## BeMn2Se2Te (P3m1, No. 156)
SCAN0 results
remark: not the ground state
average volume per atom: 24.8 Å^3/atom

## Al4As3Sb (P-4m2)
DFT-PBEsol results
conduction-band effective mass: 0.20 mₑ

## Y2Pd3ZnSi4 (P-4m2)
PET-OMAD-S (machine-learned potential) results
bulk modulus: 126 GPa

## MnCo3 (P4/mmm)
MACE-MPA-0 (machine-learned potential) results
formation enthalpy: 0.06 eV/atom